Simulation summary

[r2SCAN] hexagonal barium monoferrite in P6₃22: minimal coincident interface area (MCIA) with Fe(001) at 2% tolerance = 246 Å², ε_misfit on Fe(001) (best simple lattice match) = 23.3 %
[r2SCAN] Cr4O in C222: minimal coincident interface area (MCIA) with Fe(001) at 2% tolerance = 82 Å², ε_misfit on Fe(001) (best simple lattice match) = 6.9 %
[r2SCAN] CuCo2O4 in I41/amd: minimal coincident interface area (MCIA) with Fe(001) at 2% tolerance = 33 Å², ε_misfit on Fe(001) (best simple lattice match) = 1.8 %